Simulation summary

- Ta₅Mo (space group No. 123): HSE06 DOS near E_F (about ±0.2 eV) 0.941 states/eV per atom
- Y2FeNiGe4 (space group Amm2), (010) surface, 8.2 Å film: HSE06 DOS near E_F (about ±0.2 eV) 0.349 states/eV per atom
- NiCu, (001) film, about 8 Å thick ({10-11} on the underlying hexagonal axes): r2SCAN DOS near E_F (about ±0.2 eV) 0.979 states/eV per atom, spin polarization near the Fermi level -60.95 %, maximum site-projected spin moment 0.518 μB
- Hf₂Zn₃ (space group No. 63), (001) surface plane, 6.3 Å film: PBEsol DOS near E_F (about ±0.2 eV) 1.041 states/eV per atom
- Ag₉Cu (space group No. 83), (110) surface plane, 4.5 Å film: HSE06 (remark: doubtful: the k-mesh, or the interpolation on it, may be too coarse) DOS near E_F (about ±0.2 eV) 0.201 states/eV per atom
- Sc₂AgGa₂ (space group No. 127): vdW-DF3-opt2 DOS near E_F (about ±0.2 eV) 0.674 states/eV per atom
- Ru₃Ga₂Al (space group No. 65), (010) surface plane, 6.3 Å film: TM DOS near E_F (about ±0.2 eV) 0.996 states/eV per atom
- Ba₂ScO₄ (space group No. 139), (001) surface plane, 19.8 Å film: LDA DOS near E_F (about ±0.2 eV) 1.200 states/eV per atom
- ZrTiPd (space group No. 107): PBEsol DOS near E_F (about ±0.2 eV) 0.780 states/eV per atom, mean Fermi speed 3.367 10⁵ m/s, shear modulus (VRH average) 49.93 GPa, Hill Young's modulus E_H 134.2 GPa, elastic stiffness coefficient c11 215.1 GPa, elastic stiffness coefficient c12 92.84 GPa
- orthorhombic FeB₄, (010) surface plane, 5.3 Å film: PBEsol DOS near E_F (about ±0.2 eV) 0.443 states/eV per atom, spin polarization near the Fermi level -27.59 %, maximum site-projected spin moment 0.506 μB
- YPt2Ge (space group P63/mmc): r2SCAN+SOC DOS near E_F (about ±0.2 eV) 0.398 states/eV per atom
- Au₂In₃, (0001) film, about 13 Å thick, with Cu for the outermost In: PBEsol DOS near E_F (about ±0.2 eV) 0.333 states/eV per atom